{"formula": "Mo(110) (clean surface)", "case": "reaction [C5H13O2Si]* + Mo(PhEt)2 → [C5H13O2Si]Mo(PhEt)* + PhEt (Mo(PhEt)2 = bis(ethylbenzene)molybdenum) at a full inhibitor layer of trimethoxy(propyl)silane (bound by Si(nPr)(OMe)3 → SiC5H13O2* + CH2O* + ½ H2; 2.0 per nm²), 1.54 nm² cell", "xc": "rev-vdW-DF2//r2SCAN+rVV10", "remark": "not checked against measurements", "reaction energy from the separated reactants to the separated products [eV]": 1.12}
{"formula": "SiCl3(ads) → SiCl2(ads) + Cl(ads) on the Ni(111) surface", "xc": "r2SCAN+rVV10//rev-vdW-DF2", "remark": "not checked against measurements", "surface reaction energy ΔE, each adsorbate in its own cell [eV]": -0.83}
{"formula": "reaction Ru(EtCp)2* → Ru(cyclo[C(CHCH3)CHCHCHCH])(EtCp)* + H* on Ru(0001)", "xc": "r2SCAN+rVV10//rev-vdW-DF2", "remark": "this method puts whole depositions too far uphill", "surface reaction energy ΔE, each adsorbate in its own cell [eV]": -2.22}
{"formula": "amorphous Si3N4 film surface with NH2 and NH site densities of 4.3 and 4.3 nm⁻², respectively", "case": "reaction WF6 → WF5* + F* (opening one of the surface's Si-N bonds), 1.16 nm² cell", "xc": "r2SCAN+rVV10", "remark": "not checked against measurements; its edge-sharing tetrahedra may be unusually reactive; one patch of a glass that a learned potential made; the slab has a lower form", "ΔE, separated reactants → adsorbed products [eV]": -1.63}
{"formula": "*C2H6 → *C2H5 + *H on t-MoSi2(112) (tetragonal phase, Si-terminated)", "xc": "RPBE//rev-vdW-DF2", "remark": "not checked against measurements", "surface reaction energy ΔE, each adsorbate in its own cell [eV]": -0.65}
{"formula": "dissociation of Ni(CO)4* into Ni(CO)3* and CO* on the Ni/Si-terminated NiSi(111) surface precovered with 5.2 Si atoms per nm²", "case": "1.16 nm² cell", "xc": "rev-vdW-DF2", "remark": "this method puts whole depositions too far uphill; the surface itself rearranges; an adsorbed state may be short-lived", "surface reaction energy ΔE, each adsorbate in its own cell [eV]": -0.91}
{"formula": "Si0.5Ge0.5(100)-(2×1), with one H on each dimer atom", "case": "etch step (*Ge)2GeH2 + H(g) → (*Ge)GeH3 + *Ge• (H• breaking the Ge-Ge back bond; once the site has reacted with 1 H2), 1.22 nm² cell", "xc": "rev-vdW-DF2//r2SCAN+rVV10", "remark": "not checked against measurements; one random arrangement of the alloy", "reaction energy from the separated reactants to the product [eV]": -1.22}
{"formula": "Cu(111) (clean surface)", "case": "reaction Ru(EtCp)(NC4H4) → Ru(NC4H4)* + EtCp* (Ru(EtCp)(NC4H4) = (ethylcyclopentadienyl)(pyrrolyl)ruthenium), 0.88 nm² cell", "xc": "optB88-vdW//r2SCAN+rVV10", "remark": "not checked against measurements", "ΔE, separated reactants → adsorbed products [eV]": -0.18}
{"formula": "Si32P4O74 supercell representing PSG with Si/P = 8", "case": "reaction P-O + NH3 → P-NH2 + H-O of one molecule with one P-O bond, lowest found in a search over such bonds", "xc": "PBE0-D3(BJ) on r2SCAN+rVV10 geometries", "remark": "the same calculation in r2SCAN+rVV10 missed its lab check on reaction energies; the glass is a bond-switching model", "E(product) − E(empty glass) − E(free molecule) [eV]": -0.56}
{"formula": "MeC(NMe)2* + NH3* → MeC(NMe)(NHMe)* + NH2* on Rh(111)", "case": "HMe-amd: N,N'-dimethylacetamidine, Me-amd: N,N'-dimethylacetamidinate", "xc": "rev-vdW-DF2", "remark": "not checked against measurements", "surface reaction energy ΔE, each adsorbate in its own cell [eV]": 0.18}
{"formula": "the reaction CH3CHC* → CH2CHC* + H* on N/Ti-terminated TiN(100)", "xc": "rev-vdW-DF2", "remark": "not checked against measurements", "surface reaction energy ΔE, each adsorbate in its own cell [eV]": 0.94}
{"formula": "CH3C(N)N* → CH3CN* + N* on Al/Co-terminated CoAl(110)", "xc": "optB88-vdW//rev-vdW-DF2", "remark": "not checked against measurements", "surface reaction energy ΔE, each adsorbate in its own cell [eV]": -0.37}
{"formula": "the reaction Mo((CH3)3CNH)((CH3)3CN)(NH3)* → Mo((CH3)3CN)(NH3)* + (CH3)3CNH* on Mo/N-terminated β-Mo2N(001)", "xc": "rev-vdW-DF2", "remark": "this method puts whole depositions too far uphill; the program warned about an electronic state", "surface reaction energy ΔE, each adsorbate in its own cell [eV]": 0.66}
{"formula": "SiF2CH3(ads) → SiFCH3(ads) + F(ads) on the Ir(111) surface", "xc": "r2SCAN+rVV10//rev-vdW-DF2", "remark": "not checked against measurements", "surface reaction energy ΔE, each adsorbate in its own cell [eV]": 1.05}
{"formula": "amorphous Ta2O5 surface with an OH density of 4.7 nm⁻²", "case": "reaction [C6H6N]* + MoCl5 → Cl* + [C6H6N]MoCl4 at a full inhibitor layer of aniline (bound by aniline + OH* → C6H6N* + H2O; 3.9 per nm²), less one molecule per cell,, 1.27 nm² cell", "xc": "r2SCAN+rVV10", "remark": "not checked against measurements; one patch of a glass that a learned potential made; the separated products may be too high; the slab has a lower form", "reaction energy from the separated reactants to the separated products [eV]": -0.33}
{"formula": "scission of surface-bound CH3C(C)CH into surface-bound CH3CC and CH on the Al/Ni termination of NiAl(110)", "xc": "r2SCAN+rVV10//rev-vdW-DF2", "remark": "not checked against measurements", "surface reaction energy ΔE, each adsorbate in its own cell [eV]": 0.08}
{"formula": "SiCl3CH3(ads) → CH3(ads) + SiCl3(ads) on δ-Ni2Si(100) with Ni termination, axes b < a < c", "xc": "RPBE//rev-vdW-DF2", "remark": "not checked against measurements", "surface reaction energy ΔE, each adsorbate in its own cell [eV]": -0.08}
{"formula": "α-cristobalite SiO2(101) with 4.9 F per nm²", "case": "etch step (*O)SiF3 + *Si-F → *O-*Si + SiF4(g) (SiF4 leaving, with a neighbour's F; once the site has reacted with 2 HF), 1.63 nm² cell", "xc": "ωB97M-V//r2SCAN+rVV10 with a CCSD(T) cluster correction", "remark": "r2SCAN+rVV10 missed its lab check on desorption", "energy of reaction with the products at infinite separation [eV]": 2.99, "ΔE_des of the gaseous product [eV]": 0.29}
{"formula": "Cl transfer from Al(CH3CH(CH2)CH3)3Cl* to the Al/Rh-terminated RhAl(110) surface to give Al(CH3CH(CH2)CH3)3* and Cl*", "xc": "r2SCAN+rVV10//rev-vdW-DF2", "remark": "this method puts whole depositions too far uphill", "surface reaction energy ΔE, each adsorbate in its own cell [eV]": -0.46}
{"formula": "conversion of adsorbed Ti(N(CH3)2)2Cl2 and AlCl3 species into adsorbed Ti(N(CH3)2)2Cl and AlCl4 species on γ-TiAl(110) with Al termination", "xc": "r2SCAN+rVV10//rev-vdW-DF2", "remark": "this method puts whole depositions too far uphill; the slab's lower magnetic state isn't used", "surface reaction energy ΔE, each adsorbate in its own cell [eV]": 0.54}
{"formula": "amorphous HfO2 surface with an OH density of 6.7 nm⁻²", "case": "reaction [C4H10N]* + Hf(NMe2)4 → NMe2* + [C4H10N]Hf(NMe2)3 (Hf(NMe2)4 = tetrakis(dimethylamido)hafnium) at a full inhibitor layer of butylamine (bound by BuNH2 + OH* → C4H10N* + H2O; 4.2 per nm²), less one molecule per cell,, 1.19 nm² cell", "xc": "rev-vdW-DF2//r2SCAN+rVV10", "remark": "not checked against measurements; in the adsorbed product the ligand only bridges to the surface; one patch of a glass that a learned potential made", "ΔE, separated reactants → adsorbed products [eV]": -0.26}
{"formula": "bare W(110)", "case": "reaction Zr(NMe2)4 → Zr(NMe2)3* + NMe2* (Zr(NMe2)4 = tetrakis(dimethylamido)zirconium) at a full inhibitor layer of bis(dimethylamino)dimethylsilane (bound by SiMe2(NMe2)2 → SiC4H12N* + C2H6N*; 1.3 per nm²), 1.48 nm² cell", "xc": "rev-vdW-DF2//r2SCAN+rVV10", "remark": "not checked against measurements; a product has no bond to the surface, and might desorb; includes a rearrangement of the surface; the inhibitors move aside, over an unknown barrier", "ΔE, separated reactants → adsorbed products [eV]": -0.59}
{"formula": "fragmentation of adsorbed CH3CH into CH3 and CH adspecies on Si-terminated CoSi2(111)", "xc": "r2SCAN+rVV10//rev-vdW-DF2", "remark": "not checked against measurements", "surface reaction energy ΔE, each adsorbate in its own cell [eV]": 0.49}
{"formula": "the reaction NbCl3* → NbCl2* + Cl* on Si-terminated NbSi2(10-12)", "xc": "RPBE//rev-vdW-DF2", "remark": "this method puts whole depositions too far uphill; the surface itself rearranges", "surface reaction energy ΔE, each adsorbate in its own cell [eV]": 0.25}
{"formula": "the reaction CH3N(C)CH2CNCH3* → CH3N(C)CH2CNCH2* + H* on Co(0001)", "xc": "rev-vdW-DF2", "remark": "not checked against measurements", "surface reaction energy ΔE, each adsorbate in its own cell [eV]": 0.41}
{"formula": "amorphous Al2O3 surface with an OH density of 7.2 nm⁻²", "case": "reaction [C4H9O3P]H* + Mo(NtBu)2(NMe2)2 → [C4H9O3P]Mo(NtBu)2(NMe2)* + HNMe2 (Mo(NtBu)2(NMe2)2 = bis(tert-butylimido)bis(dimethylamido)molybdenum) at a full inhibitor layer of butylphosphonic acid (bound by BuPO3H2 + OH* → PC4H10O3* + H2O; 5.4 per nm²), 1.11 nm² cell", "xc": "rev-vdW-DF2//r2SCAN+rVV10", "remark": "not checked against measurements; a chelated product may be lower; one patch of a glass that a learned potential made; the reference layer relaxed to a lower form; the slab has a lower form", "ΔE, separated reactants → adsorbed products [eV]": 0.19, "reaction energy from the separated reactants to the separated products [eV]": 0.45}
{"formula": "H-passivated Si(001)-(2×1) with −3.0% biaxial in-plane strain", "case": "reaction H(g) + H* → H2(g) (abstraction by a radical) at a surface Si atom, 2.22 nm² cell", "xc": "HSE06-D3(BJ)//r2SCAN+rVV10", "remark": "not checked against measurements", "reaction energy from separated reactants to separated products [eV]": -1.06, "product-complex energy relative to the separated reactants (products adsorbed, not yet desorbed) [eV]": -1.14, "energy of desorption of the gaseous product [eV]": 0.07}
{"formula": "the reaction P2* → 2 P* on Al-terminated Al3Ti(110)", "xc": "RPBE//rev-vdW-DF2", "remark": "not checked against measurements", "surface reaction energy ΔE, each adsorbate in its own cell [eV]": 0.20}
{"formula": "the reaction CH3CHCH3* → CH3CCH3* + H* on Si-terminated tetragonal WSi2(112)", "xc": "r2SCAN+rVV10//rev-vdW-DF2", "remark": "not checked against measurements", "surface reaction energy ΔE, each adsorbate in its own cell [eV]": 0.53}
{"formula": "vitreous GeS2", "case": "reaction Ge-S + HF → Ge-F + H-S of one molecule with one Ge-S bond, at one 2.14 Å bond picked for a low product, with the attacked Ge bonded to 3 S, and the leaving S to 2 Ge at an angle of 100° to the bond", "xc": "rev-vdW-DF2 on r2SCAN+rVV10 geometries", "remark": "the same calculation in r2SCAN+rVV10 missed its lab check on reaction energies; a learned potential made the glass; the molecule splits at another bond first; the attacked bond doesn't fully break", "E(product) − E(empty glass) − E(free molecule) [eV]": -0.69}